We ran G0W0+BSE on ZnGeO3 (R-3) (on the lattice of ZnSnO3) and found that its refractive index n at 589 nm with electron-hole interaction is 2.141.

We ran r2SCAN on S4TeZn5 (No. 160) (remark: doubtful) and found that its average lattice thermal conductivity at 300 K is 10.27 W/m·K, its c-axis lattice thermal conductivity at 300 K is 6.840 W/m·K and its directionally averaged lattice thermal conductivity at 300 K without isotope scattering is 10.69 W/m·K.

We ran r2SCAN on C4Ti3Zr3 (No. 5) and found that its E_f is -0.73 eV atom⁻¹.

When AgBr6LiSn2 (No. 146) is calculated with r2SCAN, the density ρ is 4.358 g cm⁻³, the average nearest-neighbor distance is 2.745 Å, the lattice parameter a is 7.456 Å, the c lattice constant is 19.74 Å and the avg. NN distance at the Ag site (6 neighbors) is 2.892 Å.

When B2CSe (No. 122) is calculated with LDA, the single-crystal elastic constant C13 is 115.1 GPa, the single-crystal elastic constant C33 is 426.9 GPa, the single-crystal elastic constant C44 is 224.2 GPa, the ν_VRH is 0.149, the longitudinal acoustic velocity (polycrystalline average) is 9.729 km/s and the transverse acoustic velocity vT in polycrystalline form is 6.249 km/s.

We ran PBEsol on Ag2BeGeO4 (No. 82) and found that its hole eff. mass (directional harmonic avg.) is 2.741 m_e.

We ran LDA on AgScSeTe (No. 166) (external pressure of 1.5 GPa) and found that its calculated Eg (direct) is 1.152 eV.

We ran HSE06 on AlGaIn2Sb4 (No. 160) and found that its calculated Eg (direct) is 0.427 eV and its hole eff. mass (directional harmonic avg.) is 0.084 m_e.